DFT results

Calculations on BaPdSe [P2₁3] with r2SCANh yield an enthalpy of formation of -1.38 eV/atom. With r²SCAN, we obtain for a (010) slab of Ni₂Pd₄Pt₃ [Cmmm] a surface energy γ of 1.74 J m⁻². With r²SCAN, we obtain for Bi₂O₃ (bismuth sesquioxide) [Pbcn] (temperature: 300) a max. principal κL (300 K, BTE, r2SCAN) of 3.26 W/m-K, an average LTC at 300 K excluding isotope scattering, from r2SCAN Boltzmann transport calculations of 2.55 W/m-K, a fractional four-phonon contribution to the inverse lifetime of heat-carrying phonons at 300 K from Boltzmann transport theory at the r2SCAN level of 7.4 %, a thermal-conductivity-weighted median phonon mean free path at 300 K from r2SCAN BTE calculations of 22.3 nm, a κ_lat along the a axis at 300 K from the phonon Boltzmann equation in r2SCAN of 3.26 W/m-K and a b-axis lattice thermal conductivity at 300 K from the Boltzmann transport equation with r2SCAN of 1.40 W/m-K. Calculations on MnRh3GaSi [P3m1] with r²SCAN yield a calculated E_gap of 0.00 eV. With r2SCAN+U+rVV10, we obtain for a (010) slab of Cr₂CuNa₂O₈ [P-1] a surface energy γ of 0.46 J m⁻². Calculations on a (001) slab of Ga₄Ge₂KNi [P4/mmm] (spin-unpolarized) with r²SCAN yield a surface energy γ of 0.26 J m⁻². Calculations on O₁₅Ti₈ [C2/m] with r²SCAN (remark: the magnetic order is undecided) yield a net spin moment of 0.02 Bohr magnetons per atom. Calculations on Fe₃NbRhZr [R3m] with r²SCAN yield a highest magnetic moment on any atom of 2.68 μB, a saturation magnetisation μ_0M_s of 0.00 T, an absolute DOS spin polarization at EF of 0.00 % and an energy change from FM to the most stable non-FM ordering of -52 meV per magnetic atom. With HSE06, we obtain for CdCsS₂ScSe [Cmc2₁] an enthalpy of formation of -1.46 eV/atom. With r2SCAN+U, we obtain for NiGeTeO6 [P312] a crystal density of 6.18 g/cm^3 and a signed distance to the hull of all other phases (positive above) of 19 meV/atom. With r²SCAN, we obtain for FePt₂Ti [I4/mmm] an enthalpy of formation of -0.78 eV/atom. With r²SCAN, we obtain for CdNaP [Pnma] a bulk modulus K of 51 GPa. With a learned potential, on a structure that the potential relaxed and DFT didn't, we obtain for Ni₃SiZn₂ [P4/mmm] an equilibrium volume V0 from ML force field relaxation only (no DFT relaxation) of 11.52 Å3/atom, an E_f (MLIP energy and geometry, not DFT-relaxed) of -0.366 eV/atom and a ΔE_MLIP vs. competing phases (MLIP-relaxed, not DFT-relaxed) of 31 meV/atom. With LDA, we obtain for a (10-10) slab of CsS₃Sc₂ [P-3m1] a work function of 3.83 eV. Calculations on CuIrO₂ [R-3m] with r²SCAN yield a net spin moment of 0.00 Bohr magnetons per atom. Calculations on Sc4Ta2C5 [P1] with r²SCAN yield an enthalpy of formation of -0.77 eV/atom.